| Crystal | Symmetry | Case | Theory | Result |
|---|---|---|---|---|
| CuBSSe | Cc | at a pressure of 8 GPa | DFT (r2SCAN) | atomic volume 14 A^3/atom |
| Ni₉Pt₂Co | P4/mmm | +0.8% strain applied along the [100] axis | DFT (r2SCAN) | magnetization M 0.8 μB/atom |
| Pb2SeS3 | Pmc21 | - | hybrid DFT (HSE06) | calculated VBM–CBM gap 0.5 eV |
| ZrB₁₂ (zirconium dodecaboride) | Fm3̄m | - | r2SCAN+rVV10+SOC | density of states within about 0.4 eV of the Fermi energy 0.096 states/eV per atom |
| HgGeTeO₆ | P312 | - | DFT (PBEsol) | electron effective mass m* 0.19 m_0 |
| ordered Cs₀.₂₅Rb₀.₇₅GdO₂ | R3̄m | - | hybrid DFT (HSE06) | C33 140.1 GPa; C44 26.96 GPa; maximum atom-resolved spin moment 6.945 μB; Poisson's ratio ν_H in the Hill approximation 0.265; longitudinal sound speed in the polycrystalline material 4.641 km s⁻¹; speed of sound (shear waves, polycrystal) 2.623 km s⁻¹ |
| Al₂Ga₂Sc | I4/mmm | - | SevenNet-l3i5 (machine-learned potential) | formation enthalpy -0.3 eV/atom |
| AlB2-type Ga₂Ba | - | - | DFT (r2SCAN) | atomic volume 29 A^3/atom |